When zinc-blende CdS (space group F-43m) (-2% uniaxial strain along [110]) is calculated with Stillinger-Weber (force field), the strain energy per atom is 3.342 meV atom⁻¹ and the longitudinal stress in uniaxial tension (+) or compression (−) is -2.170 GPa.
We ran PET-OMat-S+D3(BJ) (machine-learned potential) on alpha-Si3N4 (space group P31c) (+4.5% shear deformation between [0001] and [11-20]) and found that its strain energy per atom is 8.422 meV atom⁻¹ and its shear stress τ is 5.840 GPa.
We ran PET-OMAD-S (machine-learned potential) on PdAlTe4 (space group C2/m) (-1.6% biaxial strain in the (001) plane) and found that its strain energy per atom is 4.414 meV atom⁻¹ and its mean biaxial stress (tension positive) is -1.777 GPa.
When vacancy-ordered double perovskite Rb2SnCl6 (under uniaxial strain of +1% in the [001] direction) is calculated with PBEsol, the strain energy per atom is 0.120 meV atom⁻¹ and the longitudinal stress in uniaxial tension (+) or compression (−) is 0.135 GPa.
When Ga2AlBP4 (space group Amm2) (under uniaxial strain of -3% in the [010] direction) is calculated with GFN1-xTB (tight binding), the strain energy per atom is 6.975 meV atom⁻¹ and the longitudinal stress in uniaxial tension (+) or compression (−) is -3.877 GPa.
We ran r2SCAN on CuAlS2 (space group P63/mmc) (under uniaxial strain of +1.2% in the [11-20] direction) and found that its strain energy per atom is 0.880 meV atom⁻¹ and its longitudinal stress in uniaxial tension (+) or compression (−) is 1.256 GPa.
We ran r2SCAN on NaLi2AcP2 (space group P-3m1) (biaxially strained by -4.5% in the (0001) plane, cell otherwise fixed) and found that its strain energy per atom is 39.10 meV atom⁻¹ and its mean biaxial stress (tension positive) is -7.546 GPa.
When TeO3 (space group R-3c) (-3% (11-20) biaxial strain) is calculated with MS-B86bl, the strain energy per atom is 22.43 meV atom⁻¹ and the mean biaxial stress (tension positive) is -9.881 GPa.
We ran optB88-vdW on MgHg2ZnTe4 (space group P3m1) (+2.25% shear deformation between [11-20] and [0001]) and found that its strain energy per atom is 0.504 meV atom⁻¹ and its shear stress τ is 0.216 GPa.
We ran SCAN on SrCO3 (space group R3m) (under uniaxial strain of -1.5% in the [0001] direction) and found that its strain energy per atom is 0.685 meV atom⁻¹ and its longitudinal stress in uniaxial tension (+) or compression (−) is -0.655 GPa.
We ran BEEF-vdW on Mg2CdZn2O5 (space group R-3m) (uniaxial [1-100] strain of +1.5%, laterally clamped) and found that its strain energy per atom is 1.626 meV atom⁻¹ and its longitudinal stress in uniaxial tension (+) or compression (−) is 3.571 GPa.
We ran GFN1-xTB (tight binding) on hexagonal BN (uniaxial [11-20] strain of +1%, laterally clamped) and found that its strain energy per atom is 2.374 meV atom⁻¹ and its longitudinal stress in uniaxial tension (+) or compression (−) is 8.088 GPa.
When Ba3MoO6 (space group C2/m) (+0.75% (001) biaxial strain) is calculated with SevenNet-l3i5 (machine-learned potential), the strain energy per atom is 0.616 meV atom⁻¹ and the mean biaxial stress (tension positive) is 0.740 GPa.
When tetragonal PbTiO3 (space group P4mm) (+3% biaxial strain in the (100) plane) is calculated with r2SCAN, the strain energy per atom is 9.049 meV atom⁻¹ and the mean biaxial stress (tension positive) is 3.439 GPa.
When Y2O2Se (space group P-3m1) (biaxially strained by +3.6% in the (0001) plane, cell otherwise fixed) is calculated with r2SCAN, the strain energy per atom is 34.39 meV atom⁻¹ and the mean biaxial stress (tension positive) is 8.229 GPa.
When GeSi7 (space group I-42m) (biaxially strained by +3% in the (001) plane, cell otherwise fixed) is calculated with r2SCAN, the strain energy per atom is 23.84 meV atom⁻¹ and the mean biaxial stress (tension positive) is 5.891 GPa.
When Sc2FeRuIn2 (space group Amm2) (under uniaxial strain of +1.2% in the [100] direction) is calculated with r2SCAN+rVV10, the strain energy per atom is 1.344 meV atom⁻¹ and the longitudinal stress in uniaxial tension (+) or compression (−) is 2.052 GPa.
We ran r2SCAN on Ge4SSeTe2 (space group R3m) (biaxially strained by -1.5% in the (0001) plane, cell otherwise fixed) and found that its strain energy per atom is 4.497 meV atom⁻¹ and its mean biaxial stress (tension positive) is -1.979 GPa.
When 3R-ZnIn2S4 (+0.5% (0001) biaxial strain) is calculated with PET-OMAD-S+D3(BJ) (machine-learned potential), the strain energy per atom is 0.381 meV atom⁻¹ and the mean biaxial stress (tension positive) is 0.559 GPa.
When SrB2PtO6 (space group R-3) (+3% biaxial strain in the (11-20) plane, other dimensions held) is calculated with PBEsol, the strain energy per atom is 16.50 meV atom⁻¹ and the mean biaxial stress (tension positive) is 7.175 GPa.
We ran r2SCAN on brownmillerite Sr2In2O5 (space group Ima2) (+2% uniaxial strain along [001]) and found that its strain energy per atom is 2.567 meV atom⁻¹ and its longitudinal stress in uniaxial tension (+) or compression (−) is 2.662 GPa.
We ran vdW-DF2 on PbCl2 (space group P21/m) (+1% (100) biaxial strain) and found that its strain energy per atom is 0.585 meV atom⁻¹ and its mean biaxial stress (tension positive) is 0.275 GPa.
We ran MACE-MPA-0 (machine-learned potential) on Na2CdSTe (space group P3m1) (+2.25% shear deformation between [1-100] and [0001]) and found that its strain energy per atom is 0.470 meV atom⁻¹ and its shear stress τ is 0.244 GPa.
When MgGa2GeN4 (space group I-42m) (uniaxial [001] strain of -1.5%, laterally clamped) is calculated with BEEF-vdW, the strain energy per atom is 1.919 meV atom⁻¹ and the longitudinal stress in uniaxial tension (+) or compression (−) is -3.245 GPa.
We ran GFN1-xTB (tight binding) on zinc-blende SiGe (space group F-43m) (+1.5% shear deformation between [001] and [110]) and found that its strain energy per atom is 0.752 meV atom⁻¹ and its shear stress τ is 0.734 GPa.
When LiSc2NbO6 (space group R3) (+3% (0001) biaxial strain) is calculated with LDA, the strain energy per atom is 19.34 meV atom⁻¹ and the mean biaxial stress (tension positive) is 9.095 GPa.
When Hg4Se3S (space group Amm2) (under uniaxial strain of -1.5% in the [010] direction) is calculated with MACE-MPA-0 (machine-learned potential), the strain energy per atom is 0.577 meV atom⁻¹ and the longitudinal stress in uniaxial tension (+) or compression (−) is -0.395 GPa.
When Ga3Al2As3P2 (space group Cm) (+1.5% shear deformation between [001] and [010]) is calculated with MACE-MPA-0 (machine-learned potential), the strain energy per atom is 0.821 meV atom⁻¹ and the shear stress τ is 0.783 GPa.
We ran LDA on GaAl3As2Sb2 (space group P3m1) (+2.25% shear deformation between [0001] and [11-20]) and found that its strain energy per atom is 1.062 meV atom⁻¹ and its shear stress τ is 0.602 GPa.
We ran LDA on AgBiOSe (space group P4/nmm) (+1.5% biaxial strain in the (110) plane) and found that its strain energy per atom is 3.913 meV atom⁻¹ and its mean biaxial stress (tension positive) is 2.232 GPa.
We ran SevenNet-0 (machine-learned potential) on InAlN2 (space group R3m) (-1.5% biaxial strain in the (10-10) plane) and found that its strain energy per atom is 5.826 meV atom⁻¹ and its mean biaxial stress (tension positive) is -4.762 GPa.
When wurtzite ZnTe (space group P63mc) (+3.6% shear strain between [1-100] and [11-20]) is calculated with vdW-DF3-opt1, the strain energy per atom is 2.598 meV atom⁻¹ and the shear stress τ is 0.817 GPa.